Simulation summary

| Compound | Symmetry | Case | Functional | Remark | Result |
|---|---|---|---|---|---|
| 4H-SiC | P6₃mc | B_C-Sc_Si pair, 4H polytype, charge -1, spin 1/2, on the hexagonal site of C and the quasi-cubic site of Si, about Cs symmetry, nucleus: Si with 3 C at 1.88 to 1.89 Å and 1 B at 1.90 Å, 1.9 Å from the atom with the most spin, mean of 2 alike | DD-PBE0 on HSE06 geometries | - | integrated spin magnetization in the atom's Voronoi volume 0.011 electrons |
| Ru | P63/mmc | cleavage through a sheet of Fe on Ru sites in the (0001) plane, 3.95 Fe per nm² or 1 per 4 primitive cells of the plane, neutral cell, cut between atomic planes 2.13 Å apart | r2SCAN+rVV10 on r2SCAN geometries | not checked against measurements | energy per unit cross-sectional area to cleave into two relaxed surfaces 6.22 J m⁻² |
| HCl adsorbed on Si-terminated Mo3Si(110) precovered with 11.8 N per nm² | - | 1.35 nm² cell | rev-vdW-DF2 | the surface itself rearranges; the layer rearranges into a lower form than its reference; an adsorbed state may be short-lived; may include a further rebuilding of the surface | Cl-H bond length of the adsorbed species 1.31 Å |
| capacitor at V = 0 (film: wurtzite Al₀.₆₇Sc₀.₃₃N (0001), both electrodes: TiN (111) with Ti termination) | - | 8 cation planes thick, ordered alloy with zigzag chains of the rarer cation, rock-salt TiN strained to fit the film, single domain, with Mg in place of all the outermost cations at its top interface, polarized away from the top interface, planes counted from the interface that the polarization points away from | r2SCAN+rVV10 | not checked against measurements; the electrode is strained by up to 5.6% | average Bader charge of the cations in cation plane 7 2.24 e; average Bader charge of the cations in cation plane 8 1.77 e |
| HfZrO₄ | Pc | Al_Zr-Ga_Hf pair, polar orthorhombic phase, Hf and Zr in alternate (001) planes, charge -1, spin 1/2, about C1 symmetry, nucleus: O with 1 Al at 1.98 Å, 1 Zr at 2.02 Å and 1 Hf at 2.10 Å, 2.52 Å from the atom with the most spin | r2SCAN on HSE06 geometries | this charge is never the stable one | electric quadrupole interaction constant eQV_zz/h of O-17 -1.39 MHz; integrated spin magnetization in the atom's Voronoi volume 0.074 electrons |
| reaction [Zr(OH)₂(H₂O)₆]²⁺ + C₂H₆O₂ ⇌ [Zr(C₂H₅O₂)(OH)(H₂O)₅]²⁺ + 2 H₂O in aqueous solution | - | ligand, in any protonation state: ethylene glycol | ωB97M-V/SMD//B3LYP-D4 with 12 explicit outer waters | not checked against measurements, and ωB97M-V/SMD's mean absolute error on binding constants is 2.5 log units | logarithm of the equilibrium constant (log_10 K) at 25 °C 0.9; standard reaction Gibbs energy at 25 °C -5.0 kJ mol⁻¹ |
| a-InGaZnO₄ with each replaced O exchanged for 2 F, 7.7 per nm², starting from the bare surface | - | recoil ejection of ZnF from the surface, kick along the outward normal to the group ZnF as a whole with ligands that it shared with its neighbours, which has 1 Zn-O, 3 Zn-F and 1 F-Ga bonds to the surface and whose Zn lies 1.01 Å below the highest atom, 1.16 nm² cell at 0 K, one trajectory after a recoil of 7.113 eV, the departing fragment being the kicked atoms with any ligands that hung on them, less any that have broken away | r2SCAN molecular dynamics | may be off, as the trajectory didn't conserve energy well; a learned potential made the glass | F_restore on the departing fragment, t = 147.83 fs 0.60 eV/Å; F_restore on the departing fragment, t = 188.89 fs -0.03 eV/Å; F_restore on the departing fragment, t = 227.89 fs -0.44 eV/Å |
| amorphous In-Ga oxide (In:Ga = 1:1) | - | Ga atom (bonded to 5 O; 2.90 Å from the defect) at interstitial H (charge -1; as H on metal; nearest metals Ga at 1.5 Å, Ga at 1.7 Å, Ga at 2.9 Å, In at 3.0 Å and In at 3.3 Å) | LAK on r2SCAN geometries | such values missed their lab check; a learned potential made the glass; usually not the lowest form at this charge | ⁷¹Ga NMR quadrupolar coupling parameter C_Q -11.7 MHz |
| rhombohedral MoS₂ | - | As_Mo center | DFT-HSE06 | this method missed its lab check | lower end of the stable charge-state range -1 e |
| a free-standing (001) film of 6 cation layers cut from polar orthorhombic (Pca21) ZrO2 | - | polar axis c, 1×2 cell, with 2 × (OH⁻ added on the positive face and H⁺ added on the negative face), doped with 1 La for Zr and 1 F for O per 53 Å² cell, dopants in the outermost cation layer at the polarization's negative face | r2SCAN+rVV10 | not checked against measurements | solution energy of La taking up hexagonal La₂O₃ and HF and giving off monoclinic ZrO₂ and H₂O -2.675 eV per La |
| V2AlC | P63/mmc | Re migration by the vacancy mechanism, on Al's site, paired with a vacancy of Al | optB86b-vdW on r2SCAN geometries | not checked against measurements | E_b(solute–vacancy), with E_b > 0 for attraction -0.04 eV |
| Sn-alloyed polar Pca2₁ Hf₀.₅Zr₀.₅O₂ with Sn on 6.25% of cation sites | - | (001) film, 0% biaxial strain, Hf₁₅Zr₁₅Sn₂O₆₄ SQS cell, homogeneous polarization switching with polar and spacer layers interchanged | HSE06 on r2SCAN+rVV10 geometries | - | computed bandgap (at the transition state) 5.67 eV |
| α-quartz SiO₂ | P3₂21 | Hf_Si-Liᵢ pair, charge +1, atom: Hf with 4 O at 1.90 to 1.97 Å, part of the defect | PBEsol ΔSCF on r2SCAN geometries | such values missed their lab check, which had only other elements; the frozen core may make Hf's shifts 10 to 20% too large | ΔE_B(Hf 4f) relative to Hf_Si (q = 0) 1.26 eV |
| amorphous Ga-Zn oxide (Ga:Zn = 5:1) | - | Ga atom (bonded to 4 O; 3.53 Å from the defect) at interstitial H (charge +1; as a hydroxyl; nearest metals Ga at 2.5 Å, Ga at 2.6 Å, Ga at 3.1 Å, Ga at 3.4 Å and Ga at 3.5 Å) | DFT-r2SCAN | not checked against measurements; a learned potential made the glass; without the cell's charged background, about 0.2 eV higher per unit of positive charge; with the core hole its sign may differ | initial-state Ga 1s core-level binding energy shift relative to the Ga average in the defect-free film 0.24 eV; defect-induced initial-state shift in the Ga 1s binding energy of the same atom 0.06 eV |
| zinc-blende GaAs | F-43m | interstitial W, charge +3, spin 3/2, about Td symmetry, nucleus: As with 4 Ga at 2.45 to 2.47 Å, 6.33 Å from the atom with the most spin, mean of 24 alike | PBEsol on HSE06 geometries | - | quadrupole coupling constant e²qQ/h of ⁷⁵As 11.5 MHz; integrated spin magnetization in the atom's Voronoi volume 0.004 electrons |
| ZrSi₂ | Cmcm | (101) cleavage, C49 phase with c < a < b, cleaved so that one atomic plane's atoms go partly to each side, exposing Si on one surface and both Zr and Si on the other | r2SCAN+rVV10 on r2SCAN geometries | not checked against measurements; may depend on the slab's thickness | ideal work of separation to form two surfaces relaxed with (1×1) periodicity 3.74 J m⁻² |
| reaction MoCp2Cl2* → Mo(cyclo[CCHCHCHCH])CpCl2* + H* on Mo(110) precovered with 9.1 CO per nm² | - | 1.75 nm² of surface per periodic cell | r2SCAN+rVV10//rev-vdW-DF2 | the same calculation in rev-vdW-DF2 missed its lab check on clean surfaces' barriers; an adsorbed state may be short-lived | E_a from the adsorbed reactant 1.31 eV |
| diffusion of the Rh vacancy along the Σ5 (310)[001] symmetric tilt grain boundary in CsCl-type RhAl | - | - | DFT-r2SCAN | not checked against measurements | segregation energy relative to the same defect in bulk RhAl (negative = favourable) -0.15 eV |
| bare anatase TiO2(101) | - | reaction Ti* + Htfac(g) → Ti(tfac)* + H* (on O) (tfac = trifluoroacetylacetonate) at a top Ti atom (originally bonded to 5 O), 1.55 nm² cell | HSE06-D3(BJ)//r2SCAN+rVV10 | not checked against measurements | reaction energy of the ligand's uptake -1.36 eV |
| wurtzite GaN | P6₃mc | Mn_Ga-Sn_Ga pair, charge 0, spin 5/2, about C1 symmetry, nucleus: Ga with 4 N at 1.90 to 1.98 Å, 3.23 Å from the atom with the most spin, the higher in isotropic coupling's size of 2 such | DFT-HSE06 | - | C_Q(⁶⁹Ga) 16.6 MHz; asymmetry parameter η 0.82; integrated spin magnetization in the atom's Voronoi volume 0.010 electrons; spin-up minus spin-down s occupation in the atom's PAW sphere 0.003 electrons; p-orbital spin population in the atom's PAW sphere 0.003 electrons; d-projected spin magnetization within the atom's PAW sphere 0.003 electrons |
| bare Ni(111) substrate | - | ordered monolayer of the thiol C11H24OS (R-SH → RS* + ½ H2, R = 11-hydroxyundecyl), Γ = 4.81 molecules nm⁻², 1/cell | BEEF-vdW on rev-vdW-DF2 geometries | not checked against measurements; uncertain by about 0.2 μB | adsorption-induced change in the spin magnetic moment of the ferromagnetic slab -0.5 μB per molecule |
| non-crystalline Ga-Zn oxide of metal composition Ga:Zn = 2:1 | - | O vacancy holding one H (charge 0; as H on metal; the missing O was bonded to 3 Ga; nearest metals Ga at 1.7 Å, Ga at 2.0 Å, Ga at 2.0 Å, Zn at 3.5 Å and Ga at 3.5 Å) | LAK on r2SCAN geometries | not checked against measurements; a learned potential made the glass; this form is never the stable one in HSE06 | root-mean-square width of the entire electron spin resonance spectrum arising from indium, gallium and hydrogen hyperfine interactions 97.0 mT; standard deviation σ of the entire In, Ga and H hyperfine pattern in ESR after removing the nucleus with the largest contribution 28.7 mT; PR_spin (fraction of cell, ≈170 atoms) 0.043 |
| non-crystalline In-Zn oxide of metal composition In:Zn = 2:1 | - | In atom (with a share of the trapped electrons; neighbours O at 2.10, 2.15, 2.21 and 2.58 Å; H at 2.30 Å; nearest metal In at 2.87 Å; 1.75 Å from the defect) at an O vacancy holding one H (charge -1; as H on metal; the missing O was bonded to 3 In; nearest metals In at 1.8 Å, In at 2.1 Å, In at 2.7 Å, In at 3.5 Å and In at 3.6 Å) | HSE06 on r2SCAN geometries | such values missed their lab check, which had only other elements; a learned potential made the glass; it may ionize in a larger cell; metals trap two of the electrons, and in HSE06 such forms are almost never as stable as charge +1 | ¹¹⁵In quadrupolar coupling constant C_Q -236 MHz; electric field gradient asymmetry parameter 0.52 |
| non-crystalline Ga-Zn oxide of metal composition Ga:Zn = 1:1 | - | Zn atom (bonded to 4 O at 1.88 to 2.06 Å), no defects, quench #8 | HSE06 on r2SCAN geometries | such values missed their lab check; a learned potential made the glass; the sign means little, as η is near 1 | electric quadrupole interaction constant C_Q(⁶⁷Zn) -29.3 MHz |
| polar orthorhombic Hf₀.₅Zr₀.₅O₂ (space group 29) with cation-site Mg at 6.25% and compensating O vacancies on 3.12% of the O sublattice | - | film orientation (111), biaxial strain +2%, one Hf₁₅Zr₁₅Mg₂O₆₂ SQS, switching path: uniform, via Pbcm, oxygen through the cation planes | DFT (LDA) | the same calculation in r2SCAN+rVV10 missed its lab check; real films switch at far lower fields | intrinsic coercive field from the maximum slope of the switching path, forward 22.7 MV/cm; backward intrinsic coercive field (maximum-slope estimate from the switching path) 16.7 MV/cm |
| monoclinic (P21/c) HfO2 with Al on 9.38% of the cation sites and V on 9.38% of the cation sites | - | stress-free, one quasi-random Hf26Al3V3O64 cell | r2SCAN+rVV10 | not checked against measurements | ε_∞ (mean) 4.78 |
| gaseous AsFCl2 | - | name: dichlorofluoroarsine | binary-encounter-Bethe (BEB) theory on G0W0 levels//ωB97X-D3(BJ) | not checked against measurements | electron energy at the ionization cross section maximum 75 eV |
| NbN | P6̄m2 | Crᵢ center | DFT-r2SCAN | - | QTAIM atomic charge q(Cr) 0.23 e; Cr site moment, m(Cr) 0 μB; trace of the relaxation volume tensor 16.7 Å³; d_min(Cr-N) 1.71 Å |
| monoclinic HfO2 | P21/c | S on O's site next to W on Hf's site, in its lowest form at each charge | DFT-r2SCAN | the supercell may bias an open shell's anisotropy; not checked against measurements | lowest eigenvalue of the elastic dipole tensor in charge state +1, with the Fermi level at the VBM (positive for lattice expansion) 5.7 eV; middle of the three eigenvalues of the elastic dipole P, charge state q = +1, Fermi level pinned at the VBM, P > 0 for expansion 12.5 eV; largest principal value of the elastic dipole tensor in charge state +1 with the Fermi level at the VBM (positive for lattice expansion) 21.6 eV |
| adsorbate-free Rh(111) | - | Cl atom (in Cl3W; bonded to W, and to Rh of the surface) of the adsorbed product of the step WCl4* → WCl3* + Cl* (earlier: WCl5 dissociates at its bond to Cl), coverage 1.01 × 10¹⁴ cm⁻² | RPBE ΔSCF on r2SCAN+rVV10 geometries | its lab check passed, but had no case like this; the product may have lower forms | Cl 2p3/2 binding energy (referenced to the Fermi level, calibrated to one measured line) 198.84 eV |
| clean C54 TiSi₂(001) surface | - | surface Ti atom (bonded to 8 Si, and to O and C of the adsorbate; 0.1 Å above the adsorbate-free surface's top heavy atom) beside reacted Co(CO)3(NO) (split into C3CoO3 (on Si and Ti), N (on Si and Ti) and O (on Si and Ti)), coverage 0.64 × 10¹⁴ cm⁻² | PBEsol ΔSCF on r2SCAN+rVV10 geometries | its lab check passed, but had no case like this; the thin slab distorts; the surface is metastable, as it has a lower form; other products may be lower | Ti 2p3/2 BE shift from the substrate signal 0.64 eV |
| a free-standing (001) film of 6 cation layers cut from polar orthorhombic (Pca21) ZrO2 | - | polar axis c, 1×2 cell, with 2 × (OH⁻ added on the positive face and H⁺ added on the negative face), doped with 1 Ce for Zr per 53 Å² cell, dopants in the middle layers | one-shot HSE06 on r2SCAN+rVV10 orbitals and geometries | not checked against measurements | Ce solution energy with fluorite CeO₂ as the Ce source and monoclinic ZrO₂ as the sink 0.255 eV per Ce |